Compound	Space group	Functional	Result
orthorhombic PuSr<sub>2</sub>CsO<sub>5</sub>	Immm	r2SCAN+U	computed direct gap E<sub>g</sub>^dir 2.05 eV; bandgap calculated with spin–orbit coupling (SOC) 1.83 eV
triclinic C<sub>8</sub>H<sub>10</sub>BrNO	P-1	r2SCAN+rVV10 shifted to the HSE06 gap	long-wavelength refractive index 1.81; high-frequency dielectric constant ε<sub>∞</sub> 3.26; refractive index at 589 nm 1.86; long-wavelength birefringence 0.344; birefringence at 589 nm 0.394; Abbe's number 20
orthorhombic CoAgFr<sub>2</sub>F<sub>6</sub>	Immm	r2SCAN+U	volume per atom 17.7 Å3/atom
Ca3NiSi3	C2/m	r2SCAN	unscreened Drude plasma frequency ħω_p 3.08 eV; smallest principal Drude plasma energy ħω_p 1.99 eV; position of the lowest plasmon resonance 14.22 eV; percentage of solar radiation absorbed by an opaque slab 55 %; visible light transmission (VLT) through a 10 nm film 31 %; width of the energy range where the principal components of Re ε differ in sign 0.03 eV
trigonal MnCaNaBr<sub>6</sub>	P312	r2SCAN+U+rVV10	E<sub>form</sub> -1.51 eV/atom
orthorhombic GaIn<sub>4</sub>Ba	Cmcm	r2SCAN	magnitude of the Ga quadrupole coupling constant 8.81 MHz; maximum gallium nuclear quadrupole resonance (NQR) frequency 4.75 MHz
Tb6CoTe2	Pmc21	r2SCAN+rVV10	average volume of terbium atoms by Bader partitioning 22.6 Å³; average volume of cobalt atoms by Bader partitioning 27.2 Å³; average volume of tellurium atoms by Bader partitioning 36.6 Å³
orthorhombic AlPd<sub>2</sub>Ba<sub>5</sub>O<sub>11</sub>	Pnma	HSE06	maximum magnitude of the atomic-sphere moment μ(O) 0.27 μ_B; maximum magnitude of the atomic-sphere moment μ(Pd) 0.24 μ_B
orthorhombic Nb<sub>2</sub>CaF<sub>11</sub>	Ibam	r2SCAN	mass per unit volume 3.63 g/cc
monoclinic Ce<sub>2</sub>LaTl<sub>3</sub>Se<sub>6</sub>	C2/m	r2SCAN+rVV10	absolute local spin moment on Ce including SOC 0.97 μ_B
hexagonal SnSc<sub>4</sub>C<sub>2</sub>S	P-6m2	r2SCAN	shortest Sc–C bond length 2.30 Å; shortest Sc–S bond length 2.64 Å; shortest Sc–Sn bond length 3.17 Å
triclinic Cu<sub>2</sub>MnTi<sub>3</sub>P<sub>6</sub>O<sub>24</sub>	P1	r2SCAN+U	volume per atom 12.2 Å3/atom
VZnAl2	I-4m2	r2SCAN	unscreened Drude plasma frequency ħω_p 3.80 eV; smallest principal Drude plasma energy ħω_p 3.67 eV; position of the lowest plasmon resonance 16.72 eV; percentage of solar radiation absorbed by an opaque slab 51 %; visible light transmission (VLT) through a 10 nm film 23 %; width of the energy range where the principal components of Re ε differ in sign 0.00 eV
monoclinic PbTcP<sub>2</sub>O<sub>8</sub>	C2/m	r2SCAN shifted to the HSE06 gap	refractive index for 589 nm light polarised at an angle of 31° to the a-axis 1.94; 589 nm refractive index along an indicatrix axis inclined at 31° to b 1.95; index of refraction for c-polarized light (589 nm) 2.00
hexagonal Sn<sub>5</sub>GaMn<sub>6</sub>Sc	P-6m2	r2SCAN	bulk modulus B 68 GPa
rhombohedral Al<sub>6</sub>GaAg<sub>12</sub>	R-3	r2SCAN	4d-projected electron count per Ag site in the occupied bands 9.8; occupied Ag 4d band centre relative to E<sub>F</sub> -5.60 eV; 4s-projected electron count per Ga site in the occupied bands 1.5; occupied Ga 4s band centre relative to E<sub>F</sub> -6.42 eV; 4p-projected electron count per Ga site in the occupied bands 2.6; occupied Ga 4p band centre relative to E<sub>F</sub> -3.41 eV